Calculated properties

- a-InZnO (In:Zn = 1:1), Zn atom (with a share of the trapped electrons; neighbours O at 1.93, 1.98 and 2.05 Å; nearest metal In at 2.63 Å; 2.48 Å from the defect) at interstitial H (charge -1; as a hydroxyl; nearest metals Zn at 2.5 Å, Zn at 2.5 Å, In at 2.6 Å, In at 2.9 Å and In at 3.1 Å): DFT (r2SCAN) (remark: such values missed their lab check; a learned potential made the glass; it may ionize in a larger cell; metals trap two of the electrons, and in HSE06 such forms are almost never as stable as charge +1; includes a lasting rearrangement of the glass) ⁶⁷Zn quadrupole coupling C_Q (eQV_zz/h) -12.0 MHz, asymmetry parameter of the nuclear quadrupole interaction 0.73
- amorphous indium gallium zinc oxide with an atomic ratio of In:Ga:Zn = 1:3:6, Zn atom (bonded to 5 O at 2.04 to 2.25 Å), quenched structure 6, no defects: r2SCAN with semicore states (remark: such values missed their lab check; a learned potential made the glass) ⁶⁷Zn quadrupole coupling C_Q (eQV_zz/h) 29.5 MHz
- amorphous In-Zn oxide (In:Zn = 1:2), Zn atom (bonded to 3 O; to 4 O without the defect; 1.83 Å from the defect) at an O vacancy holding one H (charge -1; as H on metal; the missing O was bonded to 4 Zn; nearest metals Zn at 1.6 Å, Zn at 1.6 Å, Zn at 1.8 Å, Zn at 2.1 Å and Zn at 3.3 Å): DFT (r2SCAN) (remark: such values missed their lab check; a learned potential made the glass; it may ionize in a larger cell; metals trap two of the electrons, and in HSE06 such forms are almost never as stable as charge +1) ⁶⁷Zn quadrupole coupling C_Q (eQV_zz/h) -17.0 MHz, asymmetry parameter of the nuclear quadrupole interaction 0.24
- amorphous indium gallium zinc oxide with an atomic ratio of In:Ga:Zn = 2:3:1, Zn atom (bonded to 4 O at 1.92 to 2.08 Å), quenched structure 8, no defects: r2SCAN with semicore states (remark: such values missed their lab check; a learned potential made the glass) ⁶⁷Zn quadrupole coupling C_Q (eQV_zz/h) 14.2 MHz
- amorphous indium gallium zinc oxide with an atomic ratio of In:Ga:Zn = 1:1:4, Zn atom (bonded to 4 O; 3.44 Å from the defect) at an O vacancy (charge +2; the missing O was bonded to 4 Zn; nearest metals Zn at 1.9 Å, Zn at 2.0 Å, Zn at 2.2 Å, Zn at 2.5 Å and Zn at 3.4 Å): LAK on r2SCAN geometries (remark: such values missed their lab check; a learned potential made the glass; includes a lasting rearrangement of the glass) ⁶⁷Zn quadrupole coupling C_Q (eQV_zz/h) 23.2 MHz
- amorphous Ga-Zn oxide (Ga:Zn = 1:5), Zn atom (bonded to 4 O; 2.90 Å from the defect) at interstitial H (charge +1; as a hydroxyl; nearest metals Zn at 2.4 Å, Zn at 2.4 Å, Zn at 2.5 Å, Zn at 2.6 Å and Zn at 2.8 Å): DFT (r2SCAN) (remark: such values missed their lab check; a learned potential made the glass; includes a lasting rearrangement of the glass) ⁶⁷Zn quadrupole coupling C_Q (eQV_zz/h) 16.3 MHz, asymmetry parameter of the nuclear quadrupole interaction 0.67
- a-GaZnO (Ga:Zn = 2:1), Zn atom (bonded to 4 O; 3.49 Å from the defect) at an O vacancy with one H 4.1 Å away (charge -1; as H on metal; the missing O was bonded to 2 Ga and 1 Zn; the metals nearest to the vacant site are Zn at 1.3 Å, Ga at 1.4 Å, Ga at 2.5 Å, Ga at 3.3 Å and Ga at 3.7 Å): DFT (r2SCAN) (remark: such values missed their lab check; a learned potential made the glass; metals trap two of the electrons; includes a lasting rearrangement of the glass) ⁶⁷Zn quadrupole coupling C_Q (eQV_zz/h) 25.1 MHz, asymmetry parameter of the nuclear quadrupole interaction 0.14
- a-InZnO (In:Zn = 5:1), Zn atom (bonded to 4 O at 1.93 to 2.05 Å), quenched structure 3, no defects: r2SCAN with semicore states (remark: such values missed their lab check; a learned potential made the glass) ⁶⁷Zn quadrupole coupling C_Q (eQV_zz/h) 21.9 MHz